With r2SCAN+rVV10, we obtain for Pb2SeBr2 (space group R-3m) (-3.6% uniaxial strain along [1-100], other dimensions held) a hole mass (harmonic mean over directions) of 0.440 m_e, an energy relative to the unstrained cell of 6.957 meV/atom and a uniaxial stress, positive in tension of -1.900 GPa.
Calculations on CsCl-type SrTe (space group Pm-3m) (under an applied pressure of 1 GPa) with rMGGAC yield a hole mass (harmonic mean over directions) of 0.304 m_e and a median energy of the optical transitions of 5.420 eV.
With DFT (LDA), we obtain for K2NiF4-type Ca2SiO4 (space group I4/mmm) a hole mass (harmonic mean over directions) of 1.095 m_e.
With DFT-r2SCAN, we obtain for tetragonal Sr2Ca2SbBiO (space group I4mm) a hole mass (harmonic mean over directions) of 0.272 m_e.
Calculations on triclinic C14H12N2O4 (space group P-1) with rVV10 (remark: doubtful: two programs disagree under rVV10) yield a hole mass (harmonic mean over directions) of 3.996 m_e.
Calculations on monoclinic Pb3Zn2Te5 (space group Cm) with DFT-PBEsol (remark: doubtful: the gap is so narrow that the bands may be inverted) yield a hole mass (harmonic mean over directions) of 0.626 m_e.
Calculations on rhombohedral WCl6 (space group R-3) (under +6.75% shear between [1-100] and [11-20]) with rev-vdW-DF2 (remark: doubtful) yield a hole mass (harmonic mean over directions) of 2.788 m_e.
With DFT-PBEsol, we obtain for α-SnS (space group Pnma) (+1.6% biaxial strain in the (001) plane) (remark: doubtful: it relaxed to a cell whose proportions differ from the given one's by over 8%) a hole mass (harmonic mean over directions) of 0.200 m_e, an energy relative to the unstrained cell of 1.957 meV/atom and a mean in-plane stress, positive in tension of 0.830 GPa. Experimentally, unstrained SnS (orthorhombic, Pnma) has a hole mass of 0.95 m_e (density-of-states).
Calculations on monoclinic Ca4SbBr5 (space group C2/m) (uniaxial strain ∥ [010]: -1.5%) with DFT-r2SCAN yield a hole mass (harmonic mean over directions) of 0.543 m_e, an energy relative to the unstrained cell of 1.011 meV/atom and a uniaxial stress, positive in tension of -0.645 GPa.
Calculations on monoclinic Ca2LaNbO6 (space group P2_1/c) with DFT-r2SCAN yield a hole mass (harmonic mean over directions) of 3.161 m_e.
Calculations on hcp Ar (space group P6_3/mmc) with rVV10 (remark: doubtful) yield a hole mass (harmonic mean over directions) of 2.537 m_e.
Calculations on C2H6Se6 (space group P21/c) with vdW-DF3-opt2 (remark: doubtful) yield a hole mass (harmonic mean over directions) of 3.767 m_e.
Calculations on rhombohedral GaAl2B2As5 (space group R3m) with SCAN yield a hole mass (harmonic mean over directions) of 0.194 m_e.
With v2-sregTM, we obtain for tetragonal AuCuBi2O2S2 (space group P-4m2) a hole mass (harmonic mean over directions) of 0.493 m_e and a median energy of the optical transitions of 4.062 eV.
With DFT-PBEsol, we obtain for monoclinic K2LiAgPbO4 (space group Cm) (remark: doubtful: the gap is so narrow that the bands may be inverted) a hole mass (harmonic mean over directions) of 4.487 m_e.
With DFT-PBEsol, we obtain for GaAl2N3 (space group Amm2) a hole mass (harmonic mean over directions) of 0.486 m_e.
With DFT-PBEsol, we obtain for Na2TlPS4 (space group I-42m) (remark: doubtful) a hole mass (harmonic mean over directions) of 0.738 m_e.
Calculations on monoclinic C7H8Cl2O4 (space group C2) (under an applied pressure of 2 GPa) with DFT (LDA) (remark: doubtful) yield a hole mass (harmonic mean over directions) of 6.914 m_e.
Calculations on a 2D form of ZnI2 with DFT (LDA) yield a hole mass (harmonic mean over directions) of 0.405 m_e.
Calculations on tetragonal Rb2MoOCl5 (space group I4mm) (under biaxial strain of +1% in the (110) plane) with DFT-PBEsol (remark: doubtful) yield a hole mass (harmonic mean over directions) of 2.143 m_e.
With DFT-PBEsol, we obtain for monoclinic Zn2Pb2GeO8 (space group C2/m) (remark: doubtful) a hole mass (harmonic mean over directions) of 3.628 m_e.
Calculations on CuAlS2 (space group R-3m) with mBJ yield a hole mass (harmonic mean over directions) of 1.981 m_e. In experiments on CuAlS2 (I-42d), the hole mass is 1.1 m_e (single crystal, heavy holes, topmost valence band V1, from exciton translation mass 1.0-1.3, exciton reflectivity analysis).
With DFT-PBEsol, we obtain for MgZnO2 (space group C2/m) (at 8 GPa) a hole mass (harmonic mean over directions) of 1.019 m_e.
Calculations on monoclinic SnGeSi2O8 (space group Pm) (in the unit cell of TiGeSi2O8) with mTASK yield a hole mass (harmonic mean over directions) of 1.331 m_e.
With MVS, we obtain for α-cristobalite GeO2 (space group P4_12_12) a hole mass (harmonic mean over directions) of 2.697 m_e.
With DFT-PBEsol, we obtain for orthorhombic Cd4ZnS4Te (space group Imm2) (remark: doubtful) a hole mass (harmonic mean over directions) of 0.514 m_e.
With LAK, we obtain for cubic Mg6TiO8 (space group Fm-3m) (+2% [001] uniaxial strain, lateral dimensions fixed) a hole mass (harmonic mean over directions) of 1.981 m_e.
Calculations on orthorhombic Cs3AuGe4 (space group Pmmn) with LAK (remark: doubtful) yield a hole mass (harmonic mean over directions) of 0.545 m_e.
Calculations on trigonal FePb2C6N6 (space group P-3) with HISS (remark: doubtful) yield a hole mass (harmonic mean over directions) of 1.553 m_e.
Calculations on orthorhombic PbZn2O3 (space group Immm) (under an applied pressure of 5 GPa) with PBEsol+U yield a hole mass (harmonic mean over directions) of 0.592 m_e.
Calculations on urea phase IV (CH4N2O) (under an applied pressure of 0.5 GPa) with DFT (LDA) yield a hole mass (harmonic mean over directions) of 2.586 m_e.
Calculations on rhombohedral LiYTi2O6 (space group R3) with DFT-PBEsol (remark: doubtful) yield a hole mass (harmonic mean over directions) of 6.433 m_e.